Calculated properties

- ReAl6 (Cmcm, No. 63), substitutional Sn impurity at the Al site (site 2 of 3), 1-in-24 replacement: PBE energy of substitution 1.07 eV
- FePtPdNi (Pmmm), Ga substituting for Fe, 25% Ga: PBEsol average DOS within approximately ±0.4 eV of the Fermi level 0.862 states/eV per atom, spin polarisation in the vicinity of the Fermi level -42.40 %, total spin magnetic moment of the cell 14.36 Bohr magnetons, max. atomic spin moment ms 3.106 Bohr magnetons
- ZrSi2O6 (C222): PBE (remark: doubtful: it includes the strain energy of another functional's geometry) ΔEf -2.95 eV atom⁻¹
- Zr3WTiC5 (R3m, No. 160), substitutional Hf impurity at the Zr site (site 3 of 3), 11.1% Hf-doped: r2SCAN length of lattice vector a 3.222 Å, cell length c 39.45 Å, mean dopant–neighbour distance over the 6 closest atoms 2.296 Å, volume change per atom -0.206 %
- ScSbSeTe2 (R3m, No. 160), atomically thin sheet, 2 ML: optB88-vdW (remark: doubtful) electron affinity χ 5.78 eV
- 6H-SiC, neutral C-site vacancy (site 3 of 3), 48-atom host supercell, C-rich regime: PW91 (remark: doubtful: it includes the strain energy of another functional's geometry) E_f 3.96 eV
- BaSrTiSnO6 (Pmmm, No. 47): r2SCAN density ρ 6.186 g/cc, mean nearest-neighbour distance 2.155 Å, length of lattice vector a 4.037 Å, unit-cell edge length b 5.684 Å, cell length c 5.703 Å, Ba–neighbour distance averaged over the 12 closest atoms 2.865 Å
- (11-20) CdHgS2 surface (P3m1, No. 156), 4.2 Å thick film: PBE VBM depth below vacuum 5.91 eV
- (010) TiO2 surface (Pnma, No. 62), 5.7 Å thick film: PBE surface formation energy 0.21 J m-2; vs experimental value: TiO2 (rutile, P42/mnm): mean surface energy = 2.2 J/m² (anhydrous surface)
- (11-20) anti-CdI2-type Ti2O surface, 6.0 Å thick film: LDA (remark: doubtful: it includes the strain energy of another functional's geometry) surface formation energy 2.50 J m-2
- SnGe4STe4 (Cm, No. 8), neutral Ge-site vacancy (site 2 of 4), 30-atom simulation cell: rVV10 theoretical largest energy gap near the Fermi level 0.785 eV, theoretical energy gap between occupied and unoccupied states 0.000 eV
- SnGeTe2 (P4/mmm, No. 123), neutral Ge-site vacancy, 32-atom simulation cell: r2SCAN theoretical energy gap between occupied and unoccupied states 0.000 eV
- 1T-HfS2, atomically thin sheet, 1L: MS2 VBM depth below vacuum 6.63 eV
- HfSe2 (P-3m1), neutral H interstitial, under -1.5% of biaxial strain in the (0001) plane, 27-atom cell, Hf-rich: PBE+D3(BJ) E_f 0.97 eV
- (111) Nb surface, 4.7 Å thick film: LDA average DOS within approximately ±0.2 eV of the Fermi level 0.884 states/eV per atom
- GaSb, substitutional P impurity at the Sb site, 1-in-16 replacement: PBEsol (remark: doubtful) energy of substitution -0.25 eV
- (010) HfTiN surface (Cmmm, No. 65), 11.2 Å thick film: PBEsol mean nearest-neighbour distance 2.113 Å, film thickness (nucleus to nucleus) 10.31 Å, minimum atomic pair distance r_min 2.069 Å
- GeBi2Te4 (R-3m, No. 166), atomically thin sheet, 1L: rev-vdW-DF2 VBM depth below vacuum 5.37 eV
- (11-20) Cd2SeTe surface (R3m, No. 160), 8.9 Å thick film: PBE (remark: doubtful: it includes the strain energy of another functional's geometry) surface formation energy 0.19 J m-2
- half-Heusler TiPtGe, substitutional Ir impurity at the Pt site, 1-in-8 replacement: revPBE (remark: doubtful) total spin magnetic moment of the cell 0.371 Bohr magnetons, max. atomic spin moment ms 0.041 Bohr magnetons
- CdSn3O4, atomically thin sheet: PBE+D3(BJ) (remark: doubtful: a label or description may not fit the structure that was computed) average DOS within approximately ±0.4 eV of the Fermi level 0.003 states/eV per atom
- BiTaS4 (Cm, No. 8): LDA (remark: doubtful) average DOS within approximately ±0.4 eV of the Fermi level 0.238 states/eV per atom
- (010) Cd2ZnSSe2 surface (Cm, No. 8), 8.4 Å thick film: Stillinger-Weber (force field) surface formation energy 0.87 J m-2
- BeTiNi2 (P4/mmm, No. 123): PBE average DOS within approximately ±0.4 eV of the Fermi level 0.690 states/eV per atom
- (100) polar orthorhombic HfO2 surface (Pca21, No. 29), 7.9 Å thick film: PBE0@PBE electron affinity χ 2.09 eV; vs experimental value: HfO2 (phase not stated): electron affinity = 2.5 eV
- rutile VO2, substitutional Cr impurity at the vanadium site, 1-in-8 replacement: PBE (remark: doubtful) energy of substitution 1.19 eV
- 3R-MoSSe (R3m), sheet, 4 layers: PBE+D3(BJ) cleavage energy 0.65 J m-2
- TaWS4 (P-6m2, No. 187), neutral W-site vacancy, 24 atoms per supercell, pure elements as reference: LDA (remark: doubtful: it includes the strain energy of another functional's geometry) E_f 6.41 eV
- TiSnO4 (P21/c, No. 14): PBEsol Sn–neighbour distance averaged over the 6 closest atoms 2.090 Å, Ti–neighbour distance averaged over the 6 closest atoms 1.985 Å
- (11-20) Al3PAs2 surface (P3m1, No. 156), 9.9 Å thick film: r2SCAN theoretical band gap 1.23 eV
- K2AgAuO4 (P-1, No. 2): HSE06 theoretical band gap 1.66 eV
- BiInSe2Te (R3m), sheet, 3 layers: HSE06 (remark: doubtful) electron affinity χ 4.97 eV